Computed values

At the LDA level, a Znᵢ× center in tetragonal SrZn₄Si₃ (P4/mmm, No. 123) (32-atom supercell) shows a density of electronic states g(E) within roughly 0.4 eV on either side of the Fermi level of 0.228 states/eV per atom.